Within r2SCAN, O4 S1 Si1 Y2 (Pbcm) is found to have a mean on site force constant (Y) of 189 N/m, a mean on site force constant (Si) of 746 N/m, a mean on site force constant (O) of 284 N/m and a mean on site force constant (S) of 110 N/m.